DFT results

| compound | space group | system | functional | remark | result |
|---|---|---|---|---|---|
| bare Ir(111) | - | surface Ir atom (bonded to 9 Ir, and to C of the adsorbate; 0.2 Å above the adsorbate-free surface's top heavy atom; one of 2 alike) beside the adsorbed product of the step W(CO)5* → W(CO)4* + CO* (earlier: W(CO)6 dissociates at its bond to CO), coverage 0.98 per nm² | r2SCAN on r2SCAN+rVV10 geometries | the product may have lower forms | ground-state q_Bader(Ir) 0.09 e; Ir Bader charge (core-hole state, incl. hole charge) -0.07 e |
| cubic intermetallic IrAl | Pm-3m, no. 221 | - | r2SCAN | - | Bader charge of Ir (on the site beside 8 Al and 6 Ir) -2.25 e; Bader charge of Al (on the site beside 8 Ir and 6 Al) 2.25 e |
| excess Ir atom in non-crystalline Al2O3 | - | charge state q = -1, lowest-energy site per supercell, averaged over supercells | r2SCAN | a learned potential made the glass | QB(Ir) -0.99 e; total magnetic moment 0 μB |
| one Ir atom on free-standing monolayer 1H-MoSe2 with O in place of one Se of the upper face | - | where it lands from above | r2SCAN+rVV10 | - | QB(Ir) -0.04 e; Hirshfeld-partitioned spin magnetization on Ir 0.38 μB; total magnetic moment 1 μB; nearest-neighbour Ir–Se distance 2.31 Å; nearest-neighbour Ir–Mo distance 2.38 Å |
| one Ir atom on free-standing monolayer graphene with a single C vacancy at 6% biaxial stretching | - | relaxed adsorption geometry | r2SCAN+rVV10 | - | QB(Ir) 0.51 e; Hirshfeld-partitioned spin magnetization on Ir 0.32 μB; total magnetic moment 1 μB; nearest-neighbour Ir–C distance 1.90 Å |
| an extra Ir atom in amorphous Hf41Si11N48 | - | relaxed from the largest voids, mean over sites | r2SCAN | a learned potential made the glass | Bader charge of Ir at its equilibrium site -1.65 e; Bader volume of Ir at rest 26.2 Å³; magnetic moment of Ir at rest (not at a saddle point) 0.0 μB; equilibrium distance between Ir and the closest atom 2.21 Å |
| excess Ir atom in non-crystalline Ru50Ta50 | - | relaxed from the largest voids, site-averaged | r2SCAN | a learned potential made the glass | Bader charge of Ir at its equilibrium site -1.28 e; Bader volume of Ir at rest 19.0 Å³; magnetic moment of Ir at rest (not at a saddle point) 0.0 μB; equilibrium distance between Ir and the closest atom 2.52 Å |
| Pt | Fm-3m | Ir on Pt's site at the intrinsic stacking fault on (111) | r2SCAN | - | Q_Bader(Ir), site nearest the fault plane 0.17 e; nearest-neighbour distance of Ir at the site closest to the fault plane 2.766 Å; iridium Bader net charge away from the fault (bulk-like site) 0.19 e; distance between Ir and its closest neighboring atom, far from the fault 2.764 Å; ΔV_rel at a site remote from the fault plane -1.1 Å³ |
| Ir on Mo's site in amorphous MoN | - | mean over sites | r2SCAN | a learned potential made the glass | QB(Ir) 0.40 e; volume assigned to iridium by Bader partitioning of the charge density 15.2 Å³; magnetic moment on Ir 0.0 μB; shortest interatomic distance from Ir 2.04 Å |
| Ag | Fm-3m | Ir on Ag's site at the intrinsic stacking fault on (111) | r2SCAN (VASP) | - | Q_Bader(Ir), site nearest the fault plane -0.5 e; d_min(Ir–Ag) at the site closest to the fault plane 2.864 Å; Ir off-site displacement (site nearest the fault plane) 0.01 Å; iridium Bader net charge away from the fault (bulk-like site) -0.5 e; distance from Ir to its nearest Ag neighbor in the bulk-like region far from the fault 2.864 Å; Ir off-site displacement (far from the fault plane) 0.00 Å |
| excess Ir atom in non-crystalline HfO2 | - | charge state q = +1, lowest-energy site per supercell, averaged over supercells | r2SCAN | a learned potential made the glass | QB(Ir) 0.49 e; total magnetic moment 0 μB |
| Ir on Zr's site in amorphous Ru50Zr50 | - | mean over sites | r2SCAN | a learned potential made the glass | QB(Ir) -1.16 e; volume assigned to iridium by Bader partitioning of the charge density 21.4 Å³; magnetic moment on Ir 0.0 μB; shortest interatomic distance from Ir 2.69 Å |